DFT results

crystal & symmetry & system & functional & remark & result & experiment \\
\hline
InAl$_{3}$P$_{2}$SbAs & Cm & biaxial ε$_{∥}$ = -1%, (100) plane & r2SCAN meta-GGA & - & hole eff. mass (directional harmonic avg.) 0.260 m_e; strain energy 2.473 meV/atom; average in-plane stress (σ$_{xx}$ + σ$_{yy}$)/2 (tensile > 0) -1.641 GPa & - \\
C4H8N2O2Se & P-1 & -3% uniaxial strain along [010] & r2SCAN+rVV10 & - & hole eff. mass (directional harmonic avg.) 3.338 m_e & - \\
tin monosulfide (SnS) & P2$_{1}$/m & biaxial ε$_{∥}$ = +1%, (001) plane & r2SCAN+rVV10 & - & hole eff. mass (directional harmonic avg.) 0.179 m_e; strain energy 1.125 meV/atom; average in-plane stress (σ$_{xx}$ + σ$_{yy}$)/2 (tensile > 0) 0.767 GPa & unstrained SnS (orthorhombic, Pnma): hole mass 0.95 m_e (density-of-states) \\
post-perovskite magnesium metagermanate & Cmcm & +1% biaxial strain parallel to (001), zero out-of-plane strain & DFT-LDA & doubtful & hole eff. mass (directional harmonic avg.) 1.663 m_e & - \\
SrCaCr$_{2}$O$_{8}$ (strontium calcium chromium oxide) & I$\bar{4}$m2 & - & GGA-PBEsol & doubtful & hole eff. mass (directional harmonic avg.) 4.931 m_e & - \\
CaInBr$_{3}$ (calcium indium bromide) & Pnma & - & GGA-PBEsol & - & hole eff. mass (directional harmonic avg.) 0.979 m_e & - \\
C10H8Br2Cl2As2Pt & P-1 & - & HSE06+D3(BJ) & doubtful: the k-points may have missed a band edge, or a crossing of bands & hole eff. mass (directional harmonic avg.) 2.479 m_e & - \\
GeSiO4 & P-421m & - & AM05 & - & hole eff. mass (directional harmonic avg.) 1.269 m_e & - \\
SrO2 & C2/c & +0.75% shear strain between [010] and [001] & M06-SX & doubtful: the differences between the cells may be largely numerical noise or rounding & hole eff. mass (directional harmonic avg.) 1.579 m_e & - \\
CaTaNO2 & P4/mmm & - & SCAN & - & hole eff. mass (directional harmonic avg.) 0.300 m_e & - \\
CS2 & P42/mnm & - & PBEsol+D3 & doubtful & hole eff. mass (directional harmonic avg.) 1.094 m_e & - \\
Zr$_{2}$N$_{2}$O & I4/mmm & - & HSE06 hybrid DFT & doubtful & hole eff. mass (directional harmonic avg.) 0.713 m_e & - \\
Ga5Al3As8 & R3m & +1% uniaxial strain along [11-20] & GGA-PBEsol & - & hole eff. mass (directional harmonic avg.) 0.128 m_e; strain energy 0.723 meV/atom; uniaxial tensile stress (negative in compression) 1.072 GPa & - \\
GaInO$_{3}$ (gallium indium oxide) & P2/m & - & GGA-PBEsol & doubtful & hole eff. mass (directional harmonic avg.) 1.851 m_e & - \\
Mg2SnO4 & Cmc21 & - & r2SCAN meta-GGA & doubtful & hole eff. mass (directional harmonic avg.) 1.749 m_e & - \\
BiSb$_{5}$Se$_{6}$Te$_{3}$ & P3m1 & - & optB88-vdW & doubtful & hole eff. mass (directional harmonic avg.) 0.506 m_e & - \\
GeCl$_{2}$F$_{3}$I & Cmce & - & r2SCAN+rVV10 & - & hole eff. mass (directional harmonic avg.) 1.379 m_e & - \\
KNaBeGeBr$_{6}$ & R3 & using the KNaBeGeCl$_{6}$ cell parameters & r2SCAN meta-GGA & doubtful & hole eff. mass (directional harmonic avg.) 2.199 m_e & - \\
ordered Cd$_{0.5}$Zn$_{0.5}$S & P3m1 & biaxial ε$_{∥}$ = -1%, (0001) plane & GGA-PBEsol & - & hole eff. mass (directional harmonic avg.) 0.425 m_e; strain energy 1.826 meV/atom; average in-plane stress (σ$_{xx}$ + σ$_{yy}$)/2 (tensile > 0) -1.155 GPa & - \\
La$_{3}$TiO$_{4}$Cl$_{5}$ & Pnma & biaxial ε$_{∥}$ = -2%, (100) plane & r2SCAN meta-GGA & - & hole eff. mass (directional harmonic avg.) 0.925 m_e; strain energy 6.552 meV/atom; average in-plane stress (σ$_{xx}$ + σ$_{yy}$)/2 (tensile > 0) -2.751 GPa & - \\
Na-Sr-Hg-Bi compound NaSrHgBi & F$\bar{4}$3m & biaxial ε$_{∥}$ = -1.5%, (001) plane & HSE06 hybrid DFT & doubtful: two programs disagree under PBEsol & hole eff. mass (directional harmonic avg.) 0.241 m_e & - \\
CClN & Pmmn & at 1.5 GPa & DFT-LDA & doubtful & hole eff. mass (directional harmonic avg.) 2.022 m_e & - \\
MgCdBeZnS4 & I-4 & - & r2SCAN meta-GGA & - & hole eff. mass (directional harmonic avg.) 0.547 m_e & - \\
C$_{18}$H$_{16}$N$_{2}$O$_{4}$ & P$\bar{1}$ & - & HSE06+D3 & doubtful & hole eff. mass (directional harmonic avg.) 3.739 m_e & - \\
NaAg$_{2}$AlF$_{6}$ (sodium silver aluminum fluoride) & Fm$\bar{3}$m & at 4.5 gigapascals & PBEsol+D3(BJ) & - & hole eff. mass (directional harmonic avg.) 3.237 m_e & - \\
C$_{7}$H$_{4}$Br$_{2}$O & P2$_{1}$/m & biaxial ε$_{∥}$ = -1.5%, (010) plane & rVV10 & - & hole eff. mass (directional harmonic avg.) 1.191 m_e; strain energy 0.730 meV/atom; average in-plane stress (σ$_{xx}$ + σ$_{yy}$)/2 (tensile > 0) -0.634 GPa & - \\
Ga3Al2P4As & R3m & - & TPSS & - & hole eff. mass (directional harmonic avg.) 0.246 m_e & - \\
Al$_{2}$SSe$_{2}$ & I4$_{1}$md & - & GLLB-SC & - & hole eff. mass (directional harmonic avg.) 0.569 m_e & - \\
C8H6Cl4 & P-1 & on the lattice of C8H6Br4 & rVV10 & doubtful & hole eff. mass (directional harmonic avg.) 4.000 m_e & - \\
LiCdCl$_{3}$ (lithium cadmium chloride) & C2/m & - & r2SCAN+rVV10 & - & hole eff. mass (directional harmonic avg.) 1.608 m_e & - \\
BaPbTiSe4 & P21/m & - & LAK & doubtful & hole eff. mass (directional harmonic avg.) 1.206 m_e & - \\
C$_{26}$H$_{26}$F$_{2}$N$_{2}$S$_{3}$ & P$\bar{1}$ & - & rVV10 & doubtful & hole eff. mass (directional harmonic avg.) 2.810 m_e & - \\